First-principles data

Within DFT (r2SCAN), Mo substituting for Ni (MoNi) in NiAl (space group Pm-3m) is found to have a relaxation volume (216-site supercell) of 8.4 Å³, a distance from the defect atom to the nearest Al atom of 2.54 Å and a Bader charge of the Mo defect atom of -2.78 e.
An In atom (bonded to 6 O; 3.54 Å from the defect) at interstitial H (charge -1; as a hydroxyl; nearest metals In at 2.6 Å, In at 2.6 Å, In at 2.7 Å, Ga at 2.8 Å and Ga at 2.9 Å) in a-In-Ga-O (cation ratio In:Ga = 3:1) was studied in DFT (r2SCAN) (remark: not checked against measurements; a learned potential made the glass; it may ionize in a larger cell; metals trap two of the electrons, and in HSE06 such forms are almost never as stable as charge +1; without the cell's charged background, about 0.2 eV higher per unit of positive charge; with the core hole its sign may differ), where its initial-state In 1s binding-energy shift (relative to its element's mean in the defect-free film) equals 0.41 eV and its initial-state In 1s binding-energy shift (relative to the same atom without the defect) equals 0.23 eV.
Within r²SCAN + one-dimensional multiphonon theory with HSE06 coupling, Ag substituting for Si (AgSi) in 4H-SiC (on the hexagonal site of Si, net spin 1 μB at charge -2 and 0 μB at charge -3, in a metastable form at charge -3) (remark: such values missed their lab check badly, and real capture can be far faster) is found to have a direct multiphonon capture cross-section at 300 K (electron capture at charge -2) of 1.5e-19 cm².
Within B2GP-PLYP-D3(BJ)//ωB97X-D3(BJ), the reaction MoF3Cl(g) → MoF3(g) + Cl(g) (remark: not checked against measurements) is found to have a bond dissociation energy at 0 K of 3.30 eV.